{"formula": "AgIn", "sg": "P4/mmm", "case": "+0.5% biaxial strain in the (100) plane", "xc": "DFT-PBEsol", "remark": "without LO-TO splitting", "ω_max(Γ) [cm^-1]": 127}
{"formula": "tetragonal Ag3Pd", "sg": "I4/mmm, #139", "case": "under uniaxial strain of +3% in the [001] direction, other dimensions fixed", "xc": "PET-OMat-S (machine-learned potential)", "remark": "without LO-TO splitting", "ω_max(Γ) [cm^-1]": 157}